First-principles data

- Zn2Na2O3 [#14], V_Zn[0], supercell size: 28 atoms, reference: pure elements: GGA-PBEsol defect formation enthalpy ΔHf 4.8 eV
- MoW2S5Te [#8], V_S[0] (site 1 of 5), supercell size: 27 atoms, reference: pure elements: r²SCAN (remark: doubtful: it includes the strain energy of another functional's geometry) defect formation enthalpy ΔHf 2.9 eV
- SnSiO4 [Cmmm], neutral O vacancy (3-fold site), 24-atom cell, from the pure elements: SevenNet-0 (machine-learned potential) defect formation enthalpy ΔHf 4.3 eV
- Nb3TaN4 [#5], Ta_Nb[0] (site 2 of 2), supercell size: 32 atoms, reference: pure elements: MACE-MPA-0 (machine-learned potential) defect formation enthalpy ΔHf 0.0 eV
- SnSi4C5 [#160], Sn_Si[0] (site 1 of 4), supercell size: 40 atoms, reference: pure elements: r²SCAN defect formation enthalpy ΔHf 2.6 eV
- PtSSe [#12], V_S[0], supercell size: 36 atoms, reference: pure elements: PBE+D3(BJ) defect formation enthalpy ΔHf 2.3 eV
- Al2InSc3N6 [#5], Sc_Al[0] (site 2 of 2), supercell size: 36 atoms, reference: pure elements: MACE-MPA-0 (machine-learned potential) defect formation enthalpy ΔHf -1.6 eV
- PtSnS2Se2 [#156], O_i[0], supercell size: 24 atoms, reference: pure elements: vdW-DF-cx (remark: doubtful: it includes the strain energy of another functional's geometry) defect formation enthalpy ΔHf -0.9 eV
- Sn5Si7 [#1], Cu_i[0], 24-site supercell, μ_Sn at the Sn-rich limit: rSCAN (remark: doubtful: it includes the strain energy of another functional's geometry) defect formation enthalpy ΔHf 1.3 eV
- molybdenum mononitride (MoN) [#194], C_i[0], 32-site supercell, μ_Mo at the Mo-rich limit: GGA-PBEsol defect formation enthalpy ΔHf 3.7 eV
- ZnCdMg2O4 [#123], Cd_Zn[0], supercell size: 32 atoms, reference: pure elements: PBE+D3 (remark: doubtful: it includes the strain energy of another functional's geometry) defect formation enthalpy ΔHf 0.8 eV
- Ba2TiSnO6 [Fm-3m], neutral O vacancy, 30-atom cell, from the pure elements: r²SCAN (remark: doubtful: it includes the strain energy of another functional's geometry) defect formation enthalpy ΔHf 4.5 eV
- Ti3ZrSi4 [#36], V_Si[0] (site 2 of 3), supercell size: 32 atoms, reference: pure elements: GGA-PBE defect formation enthalpy ΔHf 2.7 eV
- HfTi2CN2 [#156], V_Ti[0] (next to 6 N), +2.4% biaxial (0001) strain, 24-atom supercell, elemental reference states: GGA-PBE (remark: doubtful: it includes the strain energy of another functional's geometry) defect formation enthalpy ΔHf 3.9 eV
- In4Al3P5As2 [Cm], neutral P-on-As antisite (next to 1 Al and 3 In), 42-atom cell, from the pure elements: GGA-PBE (remark: doubtful: it includes the strain energy of another functional's geometry) defect formation enthalpy ΔHf -0.3 eV
- titanium diantimonide (TiSb2) [#140], Sb_Ti[0], 24-site supercell, μ_Sb at the Sb-rich limit: PET-OMAD-S (machine-learned potential) defect formation enthalpy ΔHf 1.4 eV
- In4TeSeS2, V_In[0] (next to 1 In, 1 S and 2 Te) in a sheet, supercell size: 32 atoms, reference: pure elements: GGA-PBE defect formation enthalpy ΔHf 2.1 eV
- MoWO4 [#187], V_Mo[0], supercell size: 24 atoms, reference: pure elements: LDA (remark: doubtful: it includes the strain energy of another functional's geometry) defect formation enthalpy ΔHf 6.9 eV
- CuPt-ordered Ga2AsSb, Sb_As[0], supercell size: 28 atoms, reference: pure elements: GGA-PBEsol defect formation enthalpy ΔHf 0.3 eV
- Al2In2As3P [#42], V_As[0] (site 2 of 2), supercell size: 40 atoms, reference: pure elements: PET-OMAD-S (machine-learned potential) defect formation enthalpy ΔHf 2.7 eV
- Sn3Si4Ge7 [#119], V_Sn[0] (site 2 of 2), supercell size: 28 atoms, reference: pure elements: SevenNet-l3i5 (machine-learned potential) defect formation enthalpy ΔHf 1.8 eV
- CoNiSi4 [R-3m], neutral Si-on-Ni antisite, 24-atom cell, from the pure elements: AM05 (remark: doubtful: it includes the strain energy of another functional's geometry) defect formation enthalpy ΔHf 3.0 eV
- TiZrHf2O8 [#82], V_O[0] (4-fold site), supercell size: 24 atoms, reference: pure elements: GGA-PBE (remark: doubtful: it includes the strain energy of another functional's geometry) defect formation enthalpy ΔHf 5.5 eV
- marcasite-type ruthenium diantimonide, Ru_Sb[0], 24-site supercell, μ_Sb at the Sb-rich limit: r²SCAN defect formation enthalpy ΔHf 4.4 eV
- In4PSb3 [#25], In_P[0], supercell size: 32 atoms, reference: pure elements: GGA-PBE defect formation enthalpy ΔHf 1.3 eV
- cubic perovskite rubidium cadmium fluoride, V_Rb[0], supercell size: 40 atoms, reference: pure elements: PET-OMat-S (machine-learned potential) defect formation enthalpy ΔHf 4.9 eV
- wurtzite GaN [P63mc], neutral N vacancy, under +2% of biaxial strain in the (0001) plane, 36-atom cell, Ga-rich: PET-OMat-S (machine-learned potential) defect formation enthalpy ΔHf 1.8 eV
- MoW3GeSi7 [#6], V_Si[0] (site 6 of 7), supercell size: 24 atoms, reference: pure elements: GGA-PBEsol defect formation enthalpy ΔHf 3.1 eV
- ZrHf3Ca4S12 [#6], V_S[0] (site 7 of 12), supercell size: 40 atoms, reference: pure elements: GGA-PBEsol defect formation enthalpy ΔHf 3.3 eV
- BaZnPF [P4/nmm], neutral P-on-Zn antisite, 32-atom cell, from the pure elements: GGA-PBE (remark: doubtful) defect formation enthalpy ΔHf 2.3 eV
- NbTa3 [#225], V_Ta[0] (next to 8 Ta), 32-site supercell, μ_Nb at the Nb-rich limit: SevenNet-0 (machine-learned potential) defect formation enthalpy ΔHf 2.6 eV
- Al6MoTi [#12], V_Al[0] (next to 8 Al, 2 Mo and 2 Ti), supercell size: 24 atoms, reference: pure elements: PET-MAD-S 1.6 (machine-learned potential) defect formation enthalpy ΔHf 1.7 eV